Simulation summary

Task: estimate the DFT-r2SCAN result for TaNbN2 [P-3m1, No. 164].
Answer: a-axis lattice constant 2.920 angstrom and c 5.868 angstrom

Q: What does DFT-r2SCAN give for Ga-site Cd (5-fold site) in La2Au4ZnGa3 [P-4m2, No. 115] (on 1 of 12 sublattice sites)?
A: The a-axis lattice constant is 4.487 angstrom, the c is 10.43 angstrom, the average distance from the dopant site to its 5 nearest neighbors is 2.768 angstrom and the volume change per atom is 0.970 %.

Q: What does r2SCAN+D3(BJ) give for Zr-site Ta (site 1 of 2) in Zr2Pt2Se7Te [P3m1, No. 156] (on 1 of 6 sublattice sites)?
A: The a-axis lattice constant is 3.761 angstrom, the c is 23.33 angstrom, the average distance from the dopant site to its 6 nearest neighbors is 2.617 angstrom and the volume change per atom is -0.441 %.

Q: What does DFT-HSE06 give for SnSiGe2 [C222]?
A: The a-axis lattice constant is 5.846 angstrom, the lattice parameter b is 17.38 angstrom and the c is 5.830 angstrom.

Q: What does DFT-r2SCAN give for La-site Lu in LaAuBi2 [P4/nmm, No. 129] (on 1 of 8 sublattice sites)?
A: The a-axis lattice constant is 4.695 angstrom, the c is 10.12 angstrom, the average distance from the dopant site to its 12 nearest neighbors is 3.326 angstrom and the volume change per atom is -1.044 %.

Q: What does DFT-r2SCAN give for Y-site Lu (15-fold site) in Y5Sn3 [P6_3/mcm, No. 193] (on 1 of 20 sublattice sites)?
A: The a-axis lattice constant is 8.946 angstrom, the c is 6.588 angstrom, the average distance from the dopant site to its 15 nearest neighbors is 3.664 angstrom and the volume change per atom is -0.366 %.

Task: estimate the DFT-r2SCAN result for Ga4Al2N3P3 [R3, No. 146].
Answer: a-axis lattice constant 6.030 angstrom and c 17.46 angstrom

Q: What does DFT-r2SCAN give for Sc2Zn3Al [P6_3/mmc, No. 194]?
A: The a-axis lattice constant is 5.267 angstrom, the c is 8.409 angstrom, the mass per unit volume is 5.147 g/cm^3, the average nearest-neighbor distance ⟨d_NN⟩ is 2.704 angstrom and the smallest interatomic separation is 2.528 angstrom.

Q: What does DFT-r2SCAN give for Ge-site Al (site 4 of 8) in SnGe8C [Cm, No. 8] (on 1 of 24 sublattice sites)?
A: The a-axis lattice constant is 6.793 angstrom, the lattice parameter b is 3.922 angstrom, the c is 16.51 angstrom, the average distance from the dopant site to its 4 nearest neighbors is 2.532 angstrom and the volume change per atom is -0.209 %.

Task: estimate the DFT-r2SCAN result for Ti6GaN [R-3, No. 148].
Answer: a-axis lattice constant 7.782 angstrom, c 6.947 angstrom, mass per unit volume 5.072 g/cm^3, average nearest-neighbor distance ⟨d_NN⟩ 2.152 angstrom and smallest interatomic separation 2.058 angstrom

Task: estimate the DFT-r2SCAN result for LiBaAlF6 [P312].
Answer: a-axis lattice constant 5.121 angstrom and c 5.497 angstrom

Q: What does DFT-r2SCAN give for ZrCuGa [Imm2, No. 44]?
A: The a-axis lattice constant is 4.168 angstrom, the lattice parameter b is 6.497 angstrom and the c is 7.249 angstrom.

Q: What does DFT-r2SCAN give for La-site Y (site 2 of 2) in La6PSb5 [C2/m, No. 12] (on 1 of 18 sublattice sites)?
A: The a-axis lattice constant is 7.919 angstrom, the lattice parameter b is 13.71 angstrom, the c is 7.911 angstrom, the average distance from the dopant site to its 6 nearest neighbors is 3.159 angstrom and the volume change per atom is -0.921 %.

Task: estimate the DFT-r2SCAN result for B-site P in Mg2B [C2/m, No. 12] (on 1 of 18 sublattice sites).
Answer: a-axis lattice constant 5.469 angstrom, lattice parameter b 3.157 angstrom, c 11.26 angstrom, average distance from the dopant site to its 3 nearest neighbors 1.940 angstrom and volume change per atom 1.455 %

Q: What does DFT-r2SCAN give for Rh substituting for Ni in LaNiO2 [P4/mmm] (1 in 8)?
A: The a-axis lattice constant is 3.965 angstrom, the c is 3.370 angstrom, the average distance from the dopant site to its 4 nearest neighbors is 2.028 angstrom and the volume change per atom is 0.826 %.

Task: estimate the DFT-HSE06 result for Al-site Sb in Al2O3 [Pbcn, No. 60] (on 1 of 16 sublattice sites).
Answer: a-axis lattice constant 7.074 angstrom, lattice parameter b 4.855 angstrom, c 5.026 angstrom, average distance from the dopant site to its 6 nearest neighbors 2.200 angstrom and volume change per atom 4.308 %

Q: What does DFT-r2SCAN give for BaCdOPo [P6_3mc, No. 186]?
A: The a-axis lattice constant is 4.505 angstrom and the c is 13.50 angstrom.

Task: estimate the DFT-r2SCAN result for Zr substituting for V (site 3 of 5) in V9Mo2 [C2/m] (5.56% Zr).
Answer: a-axis lattice constant 12.42 angstrom, lattice parameter b 4.369 angstrom, c 6.525 angstrom, average distance from the dopant site to its 14 nearest neighbors 2.869 angstrom and volume change per atom 2.909 %

Task: estimate the DFT-r2SCAN result for P-site F in MoP [P3m1, No. 156] (on 1 of 18 sublattice sites).
Answer: a-axis lattice constant 3.216 angstrom, c 3.208 angstrom, average distance from the dopant site to its 6 nearest neighbors 2.515 angstrom and volume change per atom -0.367 %

Q: What does DFT-r2SCAN give for GaN [P4_2/mnm, No. 136]?
A: The a-axis lattice constant is 5.468 angstrom and the c is 3.183 angstrom.

Task: estimate the DFT-r2SCAN result for Zr at a substitutional site in Pd [Fm-3m, No. 225] (on 1 of 27 sublattice sites).
Answer: a-axis lattice constant 3.921 angstrom, average distance from the dopant site to its 12 nearest neighbors 2.765 angstrom and volume change per atom 1.164 %

Q: What does DFT-HSE06 give for KGeO6I [P312, No. 149]?
A: The a-axis lattice constant is 5.020 angstrom and the c is 6.095 angstrom.

Task: estimate the DFT-r2SCAN result for K-site Ba in K2Na2ThO4 [C2/m, No. 12] (on 1 of 6 sublattice sites).
Answer: a-axis lattice constant 12.71 angstrom, lattice parameter b 3.708 angstrom, c 8.917 angstrom, average distance from the dopant site to its 5 nearest neighbors 2.715 angstrom and volume change per atom 1.765 %

Q: What does DFT-HSE06 give for K2MgH3F [Immm, No. 71]?
A: The a-axis lattice constant is 4.010 angstrom, the lattice parameter b is 4.061 angstrom, the c is 13.51 angstrom, the mass per unit volume is 1.880 g/cm^3, the average nearest-neighbor distance ⟨d_NN⟩ is 2.232 angstrom and the smallest interatomic separation is 2.004 angstrom.

Task: estimate the DFT-r2SCAN result for Sc4CSeS [Imma, No. 74].
Answer: a-axis lattice constant 7.175 angstrom, lattice parameter b 10.33 angstrom, c 7.415 angstrom, mass per unit volume 3.659 g/cm^3, average nearest-neighbor distance ⟨d_NN⟩ 2.392 angstrom and average distance from Se to its 6 nearest neighbors 2.600 angstrom

Task: estimate the DFT-r2SCAN result for Mg4Au3Ge [P4/mmm, No. 123].
Answer: a-axis lattice constant 3.297 angstrom and c 13.06 angstrom

Task: estimate the DFT-r2SCAN result for Al2NP [Pmc2_1, No. 26].
Answer: a-axis lattice constant 3.471 angstrom, lattice parameter b 6.047 angstrom and c 5.623 angstrom

Q: What does DFT-PBEsol give for C-site B in Cr2GaC MAX phase (12.5% B-doped)?
A: The a-axis lattice constant is 2.836 angstrom, the c is 12.38 angstrom, the average distance from the dopant site to its 6 nearest neighbors is 1.990 angstrom and the volume change per atom is 0.329 %.

Task: estimate the DFT-r2SCAN result for P-site Cl in wurtzite BP (on 1 of 36 sublattice sites).
Answer: a-axis lattice constant 3.204 angstrom, c 5.300 angstrom, average distance from the dopant site to its 4 nearest neighbors 2.258 angstrom and volume change per atom 0.919 %

Task: estimate the DFT-r2SCAN result for Ba8ZnGa2 [P-1].
Answer: a-axis lattice constant 5.842 angstrom, lattice parameter b 8.099 angstrom and c 10.92 angstrom

Q: What does DFT-r2SCAN give for SrZnSb2 [P4/nmm, No. 129]?
A: The a-axis lattice constant is 4.399 angstrom and the c is 11.58 angstrom.

Task: estimate the DFT-r2SCAN result for NiFe [I41/amd].
Answer: a-axis lattice constant 3.505 angstrom, c 7.341 angstrom, mass per unit volume 8.436 g/cm^3, average nearest-neighbor distance ⟨d_NN⟩ 2.478 angstrom and smallest interatomic separation 2.478 angstrom
In the lab, NiFe (tetrataenite, P4/mmm) shows a density of 8.28 g/cm³.